With PBE0-D3(BJ)/SMD//B3LYP-D4, we obtain for the splitting of the silicon–oxygen bond in Si(OH)3-OH by an F⁻ ion in water (with 2 extra explicit water molecules and 1 M etchant, via an associative route) (remark: this method missed its lab check) a Gibbs free energy of the reactant complex relative to the separated reactants at 25 °C of -6.4 kJ/mol, a ΔG_TS1 relative to the sum of the isolated reactants (Si–F bond making, T = 25 °C) of 25.9 kJ/mol, a free energy of the adduct intermediate relative to the isolated reactants at 25 °C of 17.3 kJ/mol, a G_rel of transition state 2 (H transfer and Si–O bond rupture, 25 °C, zero at the isolated reactants) of 60.7 kJ/mol and a relative Gibbs energy of the post-reaction complex (25 °C, separated reactants as zero) of 8.5 kJ/mol.

With CCSD(T)//ωB97X-D3(BJ), we obtain for gaseous ScCl2(OtBu) (name: (tert-butoxo)dichloroscandium) (remark: not checked against measurements) an IP_vert of 10.59 eV, an IE_ad of 9.76 eV, a vertical electron affinity (VEA) of 0.91 eV, an adiabatic electron affinity of 1.11 eV and an anion vertical electron detachment energy (VEDE) of 1.37 eV.